Calculated properties

PBEsol on rescaled r2SCAN geometries run on TiAlN2 (I41/amd), He trapped at a vacancy of Al (remark: not checked against measurements; the lone vacancy reconstructs, with one Ti atom moved from its own site to a site of Al) finished: common logarithm of the vacancy content per matrix atom that puts half of the He in He–vacancy complexes at 100 °C = -53.5, common logarithm of the vacancy content per matrix atom that puts half of the He in He–vacancy complexes at 400 °C = -29.8, common logarithm of the vacancy content per matrix atom that puts half of the He in He–vacancy complexes at 800 °C = -18.8